With r²SCAN, we obtain for PrMnSi [P4/nmm] a shear modulus of 51 GPa and a Young's modulus of 124 GPa.
Calculations on ZnIn2GeN4 [Pmn21] with r²SCAN yield a shear modulus of 73 GPa and a Young's modulus of 189 GPa.
Calculations on Nb3N2 [R-3c] with r2SCAN+rVV10 yield a shear modulus of 133 GPa and a Young's modulus of 345 GPa.
Calculations on YInTe2 [R-3m, #166] with r2SCAN+rVV10 yield a shear modulus of 22 GPa and a Young's modulus of 54 GPa.
Calculations on NbFe6Ge6 [P6/mmm] with r²SCAN yield a shear modulus of 92 GPa and a Young's modulus of 228 GPa.
With r2SCAN+rVV10, we obtain for ScGaO3 [C2/m] a shear modulus of 70 GPa and a Young's modulus of 183 GPa.
Calculations on W3Si4 [I4/mmm, #139] with r2SCAN+rVV10 yield a shear modulus of 195 GPa and a Young's modulus of 465 GPa.
With r2SCAN+rVV10, we obtain for WTe4O5F20 [P-1] a shear modulus of 8 GPa and a Young's modulus of 20 GPa.